Formula	Space group	Theory	Remark	Magnetic moment [μB per atom]
Fe2AlSn	P-3m1	r²SCAN	the magnetic order is undecided	1.2